LAK on r2SCAN geometries predicts that an O atom (bonded to 2 In, 1 Ga and 1 Zn; 3.63 Å from the defect) at an O vacancy (charge 0; the missing O was bonded to 1 In and 2 Ga; nearest metals Ga at 1.7 Å, In at 1.9 Å, Ga at 2.4 Å, In at 3.3 Å and Ga at 3.4 Å) in amorphous InGaZnO4 generated with a cooling rate of 3 K/ps (remark: such values missed their lab check; a learned potential made the glass) has a quadrupole coupling C_Q of ¹⁷O of -2.89 MHz.